Calculated properties

Compound  Case  Functional  Result
gas-phase protolysis ScCp2Cl + HCOOH → Sc(HCOO)Cp2 + HCl  -  ωB97X-D3(BJ)  Sc-O bond length in the first product (bond formed by the reaction) 2.19 Å; Mayer bond order (MBO) of the newly formed Sc–O bond in the first product 1.07; Hirshfeld stockholder charge on the first product's scandium atom 0.45 e; d(H–Cl) of the new bond in the second product 1.28 Å; BO_Mayer(H–Cl) of the new bond in product 2 0.99
the intermediate in the aqueous cleavage of the Sc-O bond of ScCl2(H2O)-OSc(OH)2(H2O) (a cluster model of Sc2O3) by HF with H3O⁺  3 further explicit waters, etchant at 1 mol/L, its parts already together, a path on which the metal first binds the new group; at this point: with the bond whole and a new group other than water on the metal  B3LYP-D4/C-PCM  Sc–O_LG distance (LG: leaving group) 2.119 Å; new Sc–F bond length 1.956 Å; entering group–reaction centre–leaving group bond angle 96 °
third saddle point along the aqueous H2O2-mediated Sc-O bond breaking of ScF2(H2O)-OSc(OH)2(H2O) (cluster model for Sc2O3), with H2O2 keeping its O-O bond  3 further explicit waters, etchant at 1 mol/L, a path on which the metal first binds the new group; at this point: H transfer  B3LYP-D4/C-PCM  Sc–O_LG distance (LG: leaving group) 2.104 Å; magnitude of the imaginary vibrational frequency 563 1/cm